{"formula": "non-crystalline In-Ga oxide of metal composition In:Ga = 3:1", "case": "O atom (bonded to 4 In; to 5 In without the defect; 2.78 Å from the defect) at an O vacancy (charge +2; the missing O was bonded to 3 In; nearest metals In at 2.3 Å, In at 2.4 Å, In at 2.5 Å, In at 2.8 Å and Ga at 3.7 Å)", "xc": "LAK on r2SCAN geometries", "remark": "such values missed their lab check; a learned potential made the glass; the sign means little, as η is near 1", "nuclear quadrupole coupling constant C_Q of ¹⁷O [MHz]": -3.12}
{"formula": "RhCl(CO)₂ + Si₂H₆ → Rh(SiH₃)(CO)₂ + SiH₃Cl (silylation, gas phase)", "xc": "ωB97M-V//ωB97X-D3(BJ)", "remark": "not checked against measurements; the saddle lies below the separated products", "activation enthalpy at 298 K relative to the separated reactants on the singlet surface [kJ mol⁻¹]": -97.4}
{"formula": "amorphous InGaZnO₄ (a-InGaZnO₄)", "case": "O atom (bonded to 1 In, 1 Ga and 1 Zn at 1.87 to 2.10 Å), defect-free, quenched sample 4", "xc": "LAK on r2SCAN geometries", "remark": "such values missed their lab check; a learned potential made the glass", "nuclear quadrupole coupling constant C_Q of ¹⁷O [MHz]": 4.07}
{"formula": "Co (0001), bare", "case": "reaction Ru(tmm)(CO)3 → C7H5O3Ru* + H* (by C-H scission; Ru(tmm)(CO)3 = tricarbonyl(trimethylenemethane)ruthenium) at a full inhibitor layer of acetylacetone (enol) (bound by Hacac → C5H7O2* + ½ H2; 2.7 per nm²), less one molecule per cell,, 1.47 nm² cell, gas at 10 Pa", "xc": "transition-state theory on r2SCAN+rVV10", "remark": "not checked against measurements; an unconfirmed saddle; no path to this product was searched; the inhibitors move aside, over an unknown barrier; with estimated vibrations", "decadic logarithm of the reverse reaction rate constant, k in s⁻¹, at 250 °C": 9.1}
{"formula": "cubic Mo", "sg": "Im-3m, #229", "case": "solute element Al at the (110)-oriented free surface, unreconstructed, with the step along [1-11], on the vicinal (5 4 -1) surface with terraces 11.5 Å wide, one Al per 8.1 Å of step, with Al attached to the step as an adatom", "xc": "DFT (PBEsol)", "remark": "converged only to about 0.04 eV", "work-function shift Δφ with respect to the clean surface [eV]": 0.03}
{"formula": "amorphous SiO₂ film surface with an areal OH density of 4.1/nm²", "case": "reaction [C4H9O3P]H* + RuO4 → [C4H9O3P]ORuO2(OH)* at a full inhibitor layer of butylphosphonic acid (bound by BuPO3H2 + OH* → PC4H10O3* + H2O; 3.4 per nm²), less one molecule per cell,, 1.45 nm² cell", "xc": "r2SCAN+rVV10", "remark": "one patch of a glass that a learned potential made; the slab has a lower form", "transition-state Bader charge of the reacting C atom [e]": -0.79, "transition-state Bader charge of the reacting H atom [e]": 0.44}
{"formula": "OH⁻ attack with Si–N bond breaking at the SiF₂-NH site of a SiF₂NH(SiH₂NH)₂ ring cluster representing silicon nitride in aqueous medium", "case": "3 further explicit waters, etchant at 1 mol/L, an alternative to the lowest path found, associative path", "xc": "ωB97M-V/C-PCM//B3LYP-D4", "remark": "this method missed its lab check; ωB97M-V's Si-N barriers are far below those from measured etch rates", "activation free energy at 25 °C (largest rise from the reactants or any earlier minimum) [kJ mol⁻¹]": 50.6}
{"formula": "gas-phase dissociative ionization e⁻ + HNEt2 → CH3CHNHCH2CH3⁺ + H + 2 e⁻", "case": "parent molecule: diethylamine", "xc": "B2GP-PLYP-D3(BJ)//ωB97X-D3(BJ)", "remark": "this method's mean absolute error is over its lab check's limit", "Eth (thermochemical, 0 K) [eV]": 8.94}
{"formula": "gas-phase dissociation HfCp2F2 → HfCpF2 + Cp", "xc": "B2GP-PLYP-D3(BJ)//ωB97X-D3(BJ)", "remark": "not checked against measurements", "D_0 [eV]": 4.15}
{"formula": "gas-phase ion-pair dissociation e⁻ + TeH(CF₃) → Te(CF₃)⁺ + H⁻ + e⁻", "xc": "B2GP-PLYP-D3(BJ)//ωB97X-D3(BJ)", "remark": "not checked against measurements", "Eth (thermochemical, 0 K) [eV]": 11.34}
{"formula": "N_B defect in a freestanding h-BN monolayer", "xc": "HSE06 hybrid DFT", "remark": "not checked against measurements", "E_f(q=0), references N₂ gas and α-B [eV]": 6.79, "zero-charge formation energy in B-rich growth conditions [eV]": 9.46, "zero-charge formation energy in N-rich growth conditions [eV]": 4.12}
{"formula": "Pt(111) surface with a 1/4 ML (2×2) oxygen overlayer in fcc hollow sites", "case": "surface Pt atom (bonded to 9 Pt; 1.3 Å below the surface's top heavy atom; one of 4 alike)", "xc": "PBEsol ΔSCF on r2SCAN+rVV10 geometries", "Pt 4f7/2 XPS peak position on a Fermi-referenced binding-energy scale calibrated with one measured line [eV]": 70.62, "Pt 4f7/2 CLS relative to the substrate component [eV]": -0.44}